crystal & system & functional & remark & formation energy at the most stable site in charge state +1 [eV] \\
\hline
H interstitial in low-density amorphous InGaZnO$_{4}$ (5.24 g/cm³) & 168-atom sample no. 2, Fermi level at the conduction band minimum, against ½H2 & HISS & a learned potential made the glass; not checked against measurements & -0.46 \\